- the reaction Ti(CH3)* + H* → Ti* + CH4* on Si-terminated C54-TiSi2(111): rev-vdW-DF2 (remark: the saddle is only one stage's, and another may be higher; DFT didn't follow the whole path) Ti-C distance in the transition state (breaking bond) 2.12 Å, C-H distance in the transition state (forming bond) 1.64 Å, magnitude of the transition state's imaginary frequency (rigid slab) 856 cm-1, net Bader charge on the adsorbate in the transition state 0.69 e, zero-point correction to the forward barrier 0.00 eV